At the PBEsol level, Ca2 Sn1 Te3 (P-3m1) shows a bulk elastic modulus of 42 GPa.
At the r2SCAN level, MgHgTe2 (Pmn21) shows a bulk elastic modulus of 39 GPa.